Calculated properties

- ZnMnF6 (space group R-3): r²SCAN+U mean Bader charge (Zn) 1.59 e, mean Bader charge (Mn) 2.30 e, mean Bader charge (F) -0.65 e